RPBE//rev-vdW-DF2 run on the reaction Ru(cymene)(chd)* → Ru(cyclo[C(C(CH3)2)CHCHC(CH3)CHCH])(chd)* + H* on Ru(0001) precovered with 5.0 O per nm², 1.59 nm² cell, chd: 1,3-cyclohexadiene, cymene: p-cymene (remark: any barrier to entering the layer is left out) finished: saddle-point energy with respect to the gaseous reactant = 2.22 eV